ωB97M-V//ωB97X-D3(BJ) gives the gas-phase dissociation Mo(cod)(CO)3 → Mo(cod)(CO)2 + CO (cod: 1,5-cyclooctadiene) (remark: not checked against measurements) a bond dissociation energy D_0 of 1.82 eV.
PBE0-D3(BJ)//ωB97X-D3(BJ) gives the gas-phase dissociation YO → Y + O (remark: not checked against measurements; an atom's spin-orbit lowering may be too small) a bond dissociation energy D_0 of 7.13 eV.
CCSD(T)//ωB97X-D3(BJ) predicts that the vapor-phase elimination of atomic I from YI₃ to give YI₂ (remark: not checked against measurements) has a bond dissociation energy D_0 of 3.86 eV.
PBE0-D3(BJ)//ωB97X-D3(BJ) predicts that the vapor-phase elimination of atomic H from GeH₄ to give GeH₃ (remark: not checked against measurements) has a bond dissociation energy D_0 of 3.46 eV.
PBE0-D3(BJ)//ωB97X-D3(BJ) gives the vapor-phase elimination of atomic Cl from ZrCl₂ to give ZrCl (remark: not checked against measurements; a ground state's spin is unsure) a bond dissociation energy D_0 of 5.26 eV.
PBE0-D3(BJ)//ωB97X-D3(BJ) gives the vapor-phase elimination of atomic H from CF₃OCH₃ to give CF₃OCH₂ (parent molecule: methyl trifluoromethyl ether) (remark: not checked against measurements) a bond dissociation energy D_0 of 4.11 eV.
B2GP-PLYP-D3(BJ)//ωB97X-D3(BJ) gives the vapor-phase elimination of atomic H from HCS to give CS (remark: not checked against measurements) a bond dissociation energy D_0 of 2.17 eV.
ωB97M-V//ωB97X-D3(BJ) predicts that the gas-phase dissociation AlH(OMe)2 → AlH(OMe) + OCH3 (remark: not checked against measurements) has a bond dissociation energy D_0 of 4.94 eV.
r2SCAN-D4//ωB97X-D3(BJ) gives the gas-phase dissociation Nb(NtBu)Cl2 → Nb(NtBu)Cl + Cl (remark: not checked against measurements) a bond dissociation energy D_0 of 4.98 eV.
CCSD(T)//ωB97X-D3(BJ) predicts that the vapor-phase elimination of atomic H from HfH₂Cl to give HfHCl (remark: not checked against measurements) has a bond dissociation energy D_0 of 3.10 eV.
ωB97M-V//ωB97X-D3(BJ) gives the vapor-phase elimination of atomic Cl from BCl(OH₂) to give B(OH₂) (remark: not checked against measurements) a bond dissociation energy D_0 of 5.21 eV.
CCSD(T)//ωB97X-D3(BJ) gives the vapor-phase elimination of atomic Br from BBr₃(CO) to give BBr₂(CO) (remark: not checked against measurements) a bond dissociation energy D_0 of 2.79 eV.
B2GP-PLYP-D3(BJ)//ωB97X-D3(BJ) predicts that the gas-phase dissociation Ru(CO)3(NCMe) → Ru(CO)2(NCMe) + CO (NCMe: acetonitrile) (remark: not checked against measurements) has a bond dissociation energy D_0 of 1.75 eV.
ωB97M-V//ωB97X-D3(BJ) gives the vapor-phase elimination of atomic H from CHFBr to give CFBr (remark: not checked against measurements) a bond dissociation energy D_0 of 3.20 eV.
PBE0-D3(BJ)//ωB97X-D3(BJ) gives the gas-phase dissociation FeCpCl(CO)2 → FeCpCl(CO) + CO (remark: not checked against measurements; a ground state's spin is unsure) a bond dissociation energy D_0 of 0.95 eV.
ωB97M-V//ωB97X-D3(BJ) gives the vapor-phase elimination of atomic Cl from HfClBr₃ to give HfBr₃ (remark: not checked against measurements) a bond dissociation energy D_0 of 5.21 eV.
ωB97M-V//ωB97X-D3(BJ) gives the gas-phase dissociation AsH(OMe) → As(OMe) + H (remark: not checked against measurements) a bond dissociation energy D_0 of 2.85 eV.
B2GP-PLYP-D3(BJ)//ωB97X-D3(BJ) gives the gas-phase dissociation SiF4(py) → SiF4 + pyridine (py: pyridine) (remark: not checked against measurements) a bond dissociation energy D_0 of 0.36 eV.
PBE0-D3(BJ)//ωB97X-D3(BJ) predicts that the gas-phase dissociation Ru(EtCp)Me(CO)2 → Ru(EtCp)Me(CO) + CO (remark: not checked against measurements) has a bond dissociation energy D_0 of 2.23 eV.
PBE0-D3(BJ)//ωB97X-D3(BJ) gives the gas-phase dissociation InCl2(OSiH3) → InCl2 + SiH3O (remark: not checked against measurements) a bond dissociation energy D_0 of 3.46 eV.
B2GP-PLYP-D3(BJ)//ωB97X-D3(BJ) gives the gas-phase dissociation GaMe(nBu) → GaMe + nBu (remark: not checked against measurements) a bond dissociation energy D_0 of 1.25 eV.
ωB97M-V//ωB97X-D3(BJ) predicts that the vapor-phase elimination of atomic H from CH₃CHF₂ to give CH₃CF₂ (parent molecule: 1,1-difluoroethane) (remark: not checked against measurements) has a bond dissociation energy D_0 of 4.27 eV.
B2GP-PLYP-D3(BJ)//ωB97X-D3(BJ) predicts that the gas-phase dissociation InFBr2 → InFBr + Br (remark: not checked against measurements) has a bond dissociation energy D_0 of 3.11 eV.
CCSD(T)//ωB97X-D3(BJ) gives the gas-phase dissociation AlCl(OSiMe3) → Al(OSiMe3) + Cl (remark: not checked against measurements) a bond dissociation energy D_0 of 2.94 eV.
PBE0-D3(BJ)//ωB97X-D3(BJ) gives the gas-phase dissociation CF3CF=CH2 → CF3 + CH2=CF (parent molecule: 2,3,3,3-tetrafluoropropene) (remark: not checked against measurements) a bond dissociation energy D_0 of 4.39 eV.
r2SCAN-D4//ωB97X-D3(BJ) predicts that the unimolecular gas-phase decomposition of YCl₃(C₂H₄) to YCl₃ + C₂H₄ (remark: not checked against measurements) has a bond dissociation energy D_0 of 0.81 eV.
B2GP-PLYP-D3(BJ)//ωB97X-D3(BJ) gives the unimolecular gas-phase decomposition of Al(SiH₃)Cl₂ to AlCl₂ + SiH₃ (remark: not checked against measurements) a bond dissociation energy D_0 of 2.97 eV.
r2SCAN-D4//ωB97X-D3(BJ) predicts that the gas-phase dissociation SnCl2(SMe2) → SnCl(SMe2) + Cl (remark: not checked against measurements) has a bond dissociation energy D_0 of 4.04 eV.
r2SCAN-D4//ωB97X-D3(BJ) predicts that the gas-phase dissociation AuCl(PMe3) → AuCl + PMe3 (remark: not checked against measurements) has a bond dissociation energy D_0 of 3.35 eV.
r2SCAN-D4//ωB97X-D3(BJ) gives the gas-phase dissociation SiF4(NMe3) → SiF3(NMe3) + F (remark: not checked against measurements) a bond dissociation energy D_0 of 6.60 eV.
CCSD(T)//ωB97X-D3(BJ) gives the gas-phase dissociation SiF3(OMe) → SiF3 + OCH3 (remark: not checked against measurements) a bond dissociation energy D_0 of 5.49 eV.
B2GP-PLYP-D3(BJ)//ωB97X-D3(BJ) gives the gas-phase dissociation Ir(EtCp)(C2H4) → Ir(C2H4) + EtCp (remark: not checked against measurements) a bond dissociation energy D_0 of 4.20 eV.